First-principles data

LaNiZn (C2/m) / r²SCAN / interband ε2 (0.5 eV) 73 / interband ε2 (0.75 eV) 48 / interband ε2 (1 eV) 30 / interband ε2 (1.25 eV) 25 / interband ε2 (1.5 eV) 24 / interband ε2 (2 eV) 19
C15 CaPd2 (Fd-3m, cubic) / r²SCAN / interband ε2 (3 eV) 10 / interband ε2 (5 eV) 4.5
tetragonal La2Ni3RuSn4 (P-4m2, tetragonal) / r²SCAN / interband ε2 (0.5 eV) 71 / interband ε2 (0.75 eV) 40 / interband ε2 (1 eV) 29 / interband ε2 (1.25 eV) 25 / interband ε2 (1.5 eV) 20 / interband ε2 (2 eV) 16
TiCrB (C2/m) / r²SCAN / interband ε2 (3 eV) 20 / interband ε2 (5 eV) 11
orthorhombic AgAu2GeSe4 (I222, orthorhombic) / r2SCAN+rVV10 / interband ε2 (0.5 eV) 20 / interband ε2 (0.75 eV) 9.3 / interband ε2 (1 eV) 3.9 / interband ε2 (1.25 eV) 0.85 / interband ε2 (1.5 eV) 1.4 / interband ε2 (2 eV) 2.0
tetragonal ZrRh5P (P4/mmm, tetragonal) / r²SCAN / interband ε2 (3 eV) 20 / interband ε2 (5 eV) 14
tetragonal Ir3CuGa4 (I4/mmm, tetragonal) / r²SCAN / interband ε2 (3 eV) 14 / interband ε2 (5 eV) 7.7
Ba2YZn6 (P6/mmm) / r²SCAN / interband ε2 (0.5 eV) 83 / interband ε2 (0.75 eV) 48 / interband ε2 (1 eV) 34 / interband ε2 (1.25 eV) 22 / interband ε2 (1.5 eV) 17 / interband ε2 (2 eV) 8.9